With r2SCAN, we obtain for Hf₂ZrAl [P4/mmm, tetragonal] an electron-phonon resistivity at 300 K of 38.2 μΩ-cm.

Calculations on Ba₂NiCuAs₂ [P-6m2, hexagonal] with r2SCAN (remark: doubtful) yield an electron-phonon resistivity at 300 K of 34.3 μΩ-cm.

Calculations on BaZnIn [C2/m, monoclinic] with PBEsol yield an electron-phonon resistivity at 300 K of 88.8 μΩ-cm.

With r2SCAN, we obtain for Hf₂CuGa [Fm-3m, cubic] an electron-phonon resistivity at 300 K of 43.3 μΩ-cm.